r2SCAN+rVV10 gives CdI2 on MgPSe3 a binding energy between the layers of 10.3 meV/Å², an interfacial distance of 3.71 Å and an interfacial dipole of -0.0153 eV.
r2SCAN+rVV10 gives PdSe2 on SnS2 a binding energy between the layers of 13.1 meV/Å², an interfacial distance of 3.31 Å and an interfacial dipole of -0.0274 eV.
r2SCAN+rVV10 gives a TiNBr/HfNCl heterobilayer a binding energy between the layers of 11.8 meV/Å², an interfacial distance of 3.41 Å and an interfacial dipole of 0.0224 eV.
r2SCAN+rVV10 gives a PbBi₂Te₄/WSe₂ heterobilayer a binding energy between the layers of 15.1 meV/Å², an interfacial distance of 3.60 Å and an interfacial dipole of 0.0253 eV.
r2SCAN+rVV10 predicts that PbI2 on SiH has a binding energy between the layers of 6.61 meV/Å², an interfacial distance of 2.90 Å and an interfacial dipole of -0.0123 eV.
r2SCAN+rVV10 predicts that a PbI₂/WSi₂N₄ heterobilayer has a binding energy between the layers of 13.2 meV/Å², an interfacial distance of 3.52 Å and an interfacial dipole of 0.0558 eV.
r2SCAN+rVV10 gives an InSe/In2Se3-down heterobilayer a binding energy between the layers of 11.5 meV/Å², an interfacial distance of 3.51 Å and an interfacial dipole of 0.00946 eV.
r2SCAN+rVV10 predicts that CdBr2 on CdI2 has a binding energy between the layers of 9.13 meV/Å², an interfacial distance of 3.67 Å and an interfacial dipole of -0.0410 eV.
r2SCAN+rVV10 gives a MoSe₂/PtTeS heterobilayer a binding energy between the layers of 16.8 meV/Å², an interfacial distance of 3.37 Å and an interfacial dipole of -0.256 eV.
r2SCAN+rVV10 predicts that CdCl2 on HfS3 has a binding energy between the layers of 12.2 meV/Å², an interfacial distance of 3.38 Å and an interfacial dipole of -0.0263 eV.
r2SCAN+rVV10 gives a GaSe/HfNI heterobilayer a binding energy between the layers of 13.6 meV/Å², an interfacial distance of 3.75 Å and an interfacial dipole of 0.0407 eV.
r2SCAN+rVV10 predicts that an In2Se3-tet/HgI₂ heterobilayer has a binding energy between the layers of 9.12 meV/Å², an interfacial distance of 3.64 Å and an interfacial dipole of -0.0177 eV.
r2SCAN+rVV10 predicts that HfSeS on HfSe2 has a binding energy between the layers of 13.6 meV/Å², an interfacial distance of 3.39 Å and an interfacial dipole of -0.00537 eV.
r2SCAN+rVV10 predicts that a PtSe₂/HgI₂ heterobilayer has a binding energy between the layers of 10.4 meV/Å², an interfacial distance of 3.55 Å and an interfacial dipole of 0.0202 eV.
r2SCAN+rVV10 predicts that a GeH/ZrNBr heterobilayer has a binding energy between the layers of 8.64 meV/Å², an interfacial distance of 2.70 Å and an interfacial dipole of 0.0518 eV.
r2SCAN+rVV10 predicts that a PtSe₂/SnSe₂ heterobilayer has a binding energy between the layers of 13.8 meV/Å², an interfacial distance of 3.44 Å and an interfacial dipole of 0.0537 eV.